Computed values

1. Si(100)(2×1) with two F atoms per dimer (one on each Si), etch step (*Si)2(*SiF)SiF → the surface without it + SiF2(g) (SiF2 leaving, with its neighbour's F; biaxially strained by -2%), 1.14 nm² cell: r²SCAN+rVV10 (remark: the saddle covers only part of the step) Si-F distance at the transition state (a bond that the reaction forms) 1.77 Å, silicon–fluorine separation in the transition state for the bond that breaks 2.12 Å, Si-Si distance at the transition state (a bond that the reaction breaks, shortest of 3) 2.33 Å, Si-Si distance at the transition state (a bond that the reaction breaks, longest of 3) 2.40 Å